DFT results

Crystal	Space group	Case	Theory	Result
Co₄FePt₃	I4/mmm	biaxial ε∥ = +2%, (001) plane	PET-OMat-S (machine-learned potential)	elastic strain energy 8.199 meV/atom; direction-averaged in-plane stress σip (positive for tension) 4.810 GPa
Al₃GaN₄	C2/m	biaxial ε∥ = -2%, (001) plane	PBEsol	effective mass of electrons 0.30 mₑ
PbSnSeTe	P4/mmm	+2% uniaxial strain along [110]	PBEsol	volume per atom 30.6 A^3/atom
As₂Ga₅P₂Sb	R3m	-	PET-OMAD-S (machine-learned potential)	volume per atom 22.7 A^3/atom